Simulation summary

PBEsol on HSE06 geometries run on β-Si3N4, Ge_Si center, charge -1, spin 1/2, about Cs symmetry, nucleus: N with 2 Si at 1.65 to 1.69 Å and 1 Ge at 1.92 Å, 1.92 Å from the atom with the most spin, mean of 2 alike (remark: this charge is never the stable one) finished: isotropic ¹⁴N hfcc = 82.6 MHz, nitrogen-14 anisotropic hyperfine parameter (A∥ − a)/2 = 6.45 MHz, ¹⁴N nuclear quadrupole coupling constant = -1.82 MHz, N↑ − N↓ in the atom's Voronoi cell = 0.154 electrons
DFT-HSE06 run on sinoite (Si2N2O), (H_i–B_Si) defect complex, charge -1, spin 1/2, about C1 symmetry, nucleus: N with 3 Si at 1.71 to 1.74 Å, 2.59 Å from the atom with the most spin (remark: this charge is never the stable one) finished: isotropic ¹⁴N hfcc = 4.96 MHz, nitrogen-14 anisotropic hyperfine parameter (A∥ − a)/2 = 1.67 MHz, ¹⁴N nuclear quadrupole coupling constant = -2.26 MHz, η_EFG = 0.09, N↑ − N↓ in the atom's Voronoi cell = 0.027 electrons, PAW-sphere s spin population of the atom = 0.002 electrons
DD-PBE0 on HSE06 geometries run on wurtzite AlN (P6_3mc, no. 186), (v_N–O_N) defect complex, charge -1, spin 1/2, about Cs symmetry, nucleus: N with 4 Al at 1.86 to 1.91 Å, 3.46 Å from the atom with the most spin, mean of 2 alike finished: isotropic ¹⁴N hfcc = 23.2 MHz, nitrogen-14 anisotropic hyperfine parameter (A∥ − a)/2 = 2.42 MHz, ¹⁴N nuclear quadrupole coupling constant = 0.21 MHz, N↑ − N↓ in the atom's Voronoi cell = 0.055 electrons
r²SCAN on HSE06 geometries run on hexagonal GaN, (H_i–Fe_Ga) defect complex, charge +1, spin 5/2, about C3v symmetry, nucleus: N with 1 H at 1.01 Å and 3 Ga at 1.95 Å, 3.06 Å from the atom with the most spin (remark: in a test radical the isotropic part was over 25% off the all-electron value) finished: isotropic ¹⁴N hfcc = 0.62 MHz, nitrogen-14 anisotropic hyperfine parameter (A∥ − a)/2 = 0.48 MHz